monoclinic Ge1 Mg1 O8 P2 (space group C2/m), neutral Mg antisite on the Ge site (MgGe), 48 atoms per supercell
functional: GGA-PBEsol
calculated widest gap near the Fermi level: 3.321 eV
calculated gap between filled and empty levels: 0.062 eV